Computed values

* tetragonal N1 O1 Ti4 (I4₁md), (310) facet: r2SCAN meta-GGA surface energy σ 2.26 J/m2